Calculated properties

Q: What does PET-OMAD-S (machine-learned potential) give for Sr2Ca2As2O (Cmm2, #35) (+1% biaxial strain in the (100) plane)?
A: The energy relative to the unstrained cell is 1.659 meV/atom and the mean in-plane stress, positive in tension is 1.071 GPa.

Q: What does rev-vdW-DF2 give for h-BN (P63/mmc) (-2.25% biaxial strain in the (0001) plane)?
A: The energy relative to the unstrained cell is 32.79 meV/atom and the mean in-plane stress, positive in tension is -27.28 GPa.

Q: What does PBE give for Mg4Zn3O7 (Imm2, #44) (+1% biaxial strain in the (010) plane)?
A: The energy relative to the unstrained cell is 1.387 meV/atom and the mean in-plane stress, positive in tension is 2.382 GPa.

Task: estimate the r2SCAN+SOC result for Hf2Zr4Ni3Pt3Ge6 (P-4m2) (+2.25% shear strain between [100] and [001]) (remark: doubtful: it includes the strain energy of another functional's geometry).
Answer: energy relative to the unstrained cell 2.522 meV/atom

Task: estimate the PET-MAD-S 1.6 (machine-learned potential) result for CoNi3Si8 (Pmmm, #47) (+2% biaxial strain in the (001) plane).
Answer: energy relative to the unstrained cell 9.034 meV/atom and mean in-plane stress, positive in tension 5.222 GPa

Q: What does PET-MAD-S 1.6 (machine-learned potential) give for Al4HfZrC5 (R3m, #160) (-2% biaxial strain in the (0001) plane)?
A: The energy relative to the unstrained cell is 14.19 meV/atom and the mean in-plane stress, positive in tension is -9.921 GPa.

Task: estimate the PET-OMat-S (machine-learned potential) result for Ba2SrCaTi4O12 (I4/mmm, #139) (+2% biaxial strain in the (110) plane, other dimensions held).
Answer: energy relative to the unstrained cell 11.23 meV/atom and mean in-plane stress, positive in tension 6.811 GPa

Task: estimate the r2SCAN result for Nb2O5 (Cmmm) (+2.4% uniaxial strain along [100]) (remark: doubtful: it includes the strain energy of another functional's geometry).
Answer: energy relative to the unstrained cell 8.500 meV/atom

Task: estimate the GFN1-xTB (tight binding) result for In2Ga3AlP6 (Cm) (+3% uniaxial strain along [010], other dimensions held).
Answer: energy relative to the unstrained cell 7.522 meV/atom and uniaxial stress, positive in tension 3.361 GPa

Q: What does PBEsol give for HgAs2O6 (P-31m, #162) (+2.25% biaxial strain in the (0001) plane)?
A: The energy relative to the unstrained cell is 12.59 meV/atom and the mean in-plane stress, positive in tension is 7.826 GPa.

Q: What does MACE-MPA-0 (machine-learned potential) give for TaN (P-62m) (+1.6% uniaxial strain along [0001])?
A: The energy relative to the unstrained cell is 3.149 meV/atom and the uniaxial stress, positive in tension is 5.604 GPa.

Task: estimate the PET-MAD-S 1.6+D3(BJ) (machine-learned potential) result for Cd2Hg2SeTe3 (Cm, #8) (+2.25% shear strain between [100] and [010]).
Answer: energy relative to the unstrained cell 0.535 meV/atom and shear stress 0.230 GPa

Q: What does MACE-MPA-0+D3(BJ) (machine-learned potential) give for Y2GeSiO7 (Cm, #8) (+2% uniaxial strain along [001])?
A: The energy relative to the unstrained cell is 1.804 meV/atom and the uniaxial stress, positive in tension is 2.144 GPa.

Q: What does PBE give for hawleyite (CdS) (+0.75% uniaxial strain along [111])?
A: The energy relative to the unstrained cell is 0.253 meV/atom and the uniaxial stress, positive in tension is 0.511 GPa.

Task: estimate the PET-OMAD-S (machine-learned potential) result for Ni2Cu3Al3 (C2/m, #12) (+3% biaxial strain in the (010) plane, other dimensions held).
Answer: energy relative to the unstrained cell 16.60 meV/atom and mean in-plane stress, positive in tension 6.627 GPa

Task: estimate the MACE-MPA-0 (machine-learned potential) result for KInP2S7 (C2, #5) (+3% biaxial strain in the (010) plane).
Answer: energy relative to the unstrained cell 5.291 meV/atom and mean in-plane stress, positive in tension 1.015 GPa

Task: estimate the rigid-ion Morse (force field) result for ZrTiO4 (Cm, #8) (+2.4% biaxial strain in the (010) plane, other dimensions held).
Answer: energy relative to the unstrained cell 20.13 meV/atom and mean in-plane stress, positive in tension 9.245 GPa

Q: What does PET-OMat-S (machine-learned potential) give for InAl4P3As2 (R3m, #160) (+0.8% biaxial strain in the (0001) plane)?
A: The energy relative to the unstrained cell is 1.421 meV/atom and the mean in-plane stress, positive in tension is 1.225 GPa.

Task: estimate the PBE result for MgZnO2 (Pm) (+1% biaxial strain in the (001) plane, other dimensions held).
Answer: energy relative to the unstrained cell 2.141 meV/atom and mean in-plane stress, positive in tension 3.732 GPa

Q: What does SevenNet-0 (machine-learned potential) give for ReO3-type WO3 (-0.75% biaxial strain in the (110) plane)?
A: The energy relative to the unstrained cell is 2.065 meV/atom and the mean in-plane stress, positive in tension is -3.101 GPa.

Task: estimate the Stillinger-Weber (force field) result for a sheet of W2Se3S (+2.4% biaxial strain in its plane).
Answer: energy relative to the unstrained cell 16.00 meV/atom and mean in-plane stress, positive in tension 3.333 N/m

Q: What does SevenNet-l3i5 (machine-learned potential) give for HfZrO4 (I41/a, #88) (+0.5% uniaxial strain along [001])?
A: The energy relative to the unstrained cell is 0.210 meV/atom and the uniaxial stress, positive in tension is 1.153 GPa.

Task: estimate the PBEsol result for rutile SnO2 (+3.6% biaxial strain in the (001) plane).
Answer: energy relative to the unstrained cell 25.00 meV/atom and mean in-plane stress, positive in tension 8.899 GPa

Task: estimate the PBE result for cubic perovskite BaTiO3 (-0.8% uniaxial strain along [110]).
Answer: energy relative to the unstrained cell 0.761 meV/atom and uniaxial stress, positive in tension -2.232 GPa

Task: estimate the GFN1-xTB (tight binding) result for SiGe (P3m1, #156) (+3% biaxial strain in the (11-20) plane, other dimensions held).
Answer: energy relative to the unstrained cell 21.06 meV/atom and mean in-plane stress, positive in tension 4.410 GPa

Q: What does PET-OMat-S (machine-learned potential) give for Mg5Co9P7 (P-6, #174) (+1% uniaxial strain along [0001])?
A: The energy relative to the unstrained cell is 0.491 meV/atom and the uniaxial stress, positive in tension is 1.303 GPa.

Q: What does PBEsol give for a sheet of HfZrTiSe6 (+2.4% biaxial strain in its plane)?
A: The energy relative to the unstrained cell is 10.97 meV/atom and the mean in-plane stress, positive in tension is 1.862 N/m.

Task: estimate the PET-MAD-S 1.6 (machine-learned potential) result for HfZr4C2N3 (Cm) (-2.4% biaxial strain in the (001) plane).
Answer: energy relative to the unstrained cell 22.26 meV/atom and mean in-plane stress, positive in tension -12.45 GPa

Task: estimate the CHGNet 0.3.0 (machine-learned potential) result for Co2GeSi (P21, #4) (+3% uniaxial strain along [100]).
Answer: energy relative to the unstrained cell 1.904 meV/atom and uniaxial stress, positive in tension 1.597 GPa

Q: What does GFN1-xTB (tight binding) give for SiC3 (R3m, #160) (-0.75% biaxial strain in the (0001) plane)?
A: The energy relative to the unstrained cell is 1.755 meV/atom and the mean in-plane stress, positive in tension is -4.585 GPa.

Q: What does SevenNet-0 (machine-learned potential) give for FePt3 (P4/mmm, #123) (+1.6% uniaxial strain along [001], other dimensions held)?
A: The energy relative to the unstrained cell is 3.500 meV/atom and the uniaxial stress, positive in tension is 4.742 GPa.

Q: What does LDA give for SiSn (P63mc, #186) (+1% biaxial strain in the (0001) plane)?
A: The energy relative to the unstrained cell is 2.370 meV/atom and the mean in-plane stress, positive in tension is 1.399 GPa.